Calculated properties

| Crystal | Symmetry | System | Functional | Remark | ΔE_sub [eV] |
|---|---|---|---|---|---|
| RuTa2 | P-3m1 | Hf atom occupying a Ta lattice site (Hf_Ta) (next to 5 Ru and 3 Ta), substituted fraction x = 1/24 | DFT-HSE06 | - | -0.09 |
| SnZnCrSe4 | Imma | Au substituting for Sn, 1 in 4 | DFT-PBEsol | - | 1.15 |
| O9Pb3TiZr2 | Amm2 | Sb atom occupying a Zr lattice site (Sb_Zr), substituted fraction x = 1/4 | OFR2 | doubtful: it includes the strain energy of another functional's geometry | 7.29 |
| Nb14SnZn | P4/mmm | Ta atom occupying a Nb lattice site (Ta_Nb) (site 1 of 5), substituted fraction x = 1/28 | N12 | doubtful: it includes the strain energy of another functional's geometry | 0.09 |
| AlB2-type B2Ti | P6/mmm | Cl atom occupying a B lattice site (Cl_B), substituted fraction x = 1/16 | TPSS | doubtful: it includes the strain energy of another functional's geometry | 8.54 |
| Sr2MnTe2F2 | P-4m2 | Cu substituting for Mn, 1 in 4 | DFT-HSE06 | - | 1.82 |
| GaNOZn | Pca2_1 | P atom occupying a N lattice site (P_N), substituted fraction x = 1/8 | DFT-PBEsol | - | 1.63 |
| Ag2KRb3Sb2 | Pm | Na atom occupying a K lattice site (Na_K), substituted fraction x = 1/4 | DFT-r2SCAN | - | 0.32 |
| GaIn3Se4 | R3m | Te atom occupying a Se lattice site (Te_Se) (site 3 of 4), substituted fraction x = 1/16 | r2SCAN+D3(BJ) | - | 0.36 |
| LuScS2Br2 | - | Te substituting for Br (next to 2 Lu) in a sheet, 1 in 12 | SevenNet-0 (machine-learned potential) | - | 2.25 |
| AlIrRhZn | F-43m | Pt atom occupying a Rh lattice site (Pt_Rh), substituted fraction x = 1/8 | DFT-PBEsol | doubtful | -0.24 |
| Cr3Cu2S8Ta | P2/m | Co atom occupying a Cu lattice site (Co_Cu), substituted fraction x = 1/4 | N12 | not the ground state; doubtful: it includes the strain energy of another functional's geometry | 0.21 |
| NiS3SnTi | - | Bi atom occupying a Sn lattice site (Bi_Sn) in a sheet, substituted fraction x = 1/6 | DFT-PBEsol | - | 0.56 |
| Ca3RhZn3 | P-1 | Ga substituting for Zn (3-fold site), 1 in 12 | MACE-MPA-0 (machine-learned potential) | - | -0.55 |
| GaRh2V | I4/mmm | Ag atom occupying a Rh lattice site (Ag_Rh), substituted fraction x = 1/16 | DFT-r2SCAN | - | 1.91 |
| Au4Cu3Zn | C2/m | Ni substituting for Cu (next to 8 Au and 4 Zn), 1 in 12 | DFT-PBEsol | - | 0.18 |